Computed values

With HSE06 with spin-orbit coupling where it matters, over all directions, we obtain for Ti₃GeO₈ (space group No. 71) an average electron effective mass of 0.99 mₑ. Calculations on rhombohedral Al₄C₃ (space group No. 166) with r2SCAN, without spin-orbit coupling, over all directions yield an average electron effective mass of 0.38 mₑ. Calculations on TlIn3Se4 (space group I422) with r2SCAN, without spin-orbit coupling, over all directions yield an average electron effective mass of 0.42 mₑ. Calculations on BiBaO₂Cl (space group No. 63) with r2SCAN+rVV10 yield an average electron effective mass of 0.89 mₑ. With HSE06 with spin-orbit coupling where it matters, over all directions, we obtain for Ba3Sn2O7 (space group I4/mmm) an average electron effective mass of 0.38 mₑ. Calculations on Ca₂PN₃ (space group No. 64) with r2SCAN yield an average electron effective mass of 0.63 mₑ. With HSE06 with spin-orbit coupling where it matters, over all directions, we obtain for La6UO12 (space group R-3) (remark: or more) an average electron effective mass of 50.00 mₑ. Calculations on Zn₃TeS₂ (space group No. 9) with r2SCAN+rVV10, without spin-orbit coupling, over all directions yield an average electron effective mass of 0.17 mₑ. With r2SCAN+rVV10, we obtain for Na2MoO4 (space group Fd-3m) an average electron effective mass of 7.59 mₑ. Calculations on ordered Sc₀.₅In₀.₅N (space group No. 26) with HSE06 with spin-orbit coupling where it matters, over all directions yield an average electron effective mass of 0.34 mₑ. With r2SCAN+rVV10, without spin-orbit coupling, over all directions, we obtain for KY₂CuS₄ (potassium yttrium copper sulfide) (space group No. 63) an average electron effective mass of 0.68 mₑ. Calculations on Cd3BeS4 (space group I-42m) with r2SCAN, without spin-orbit coupling, over all directions yield an average electron effective mass of 0.22 mₑ.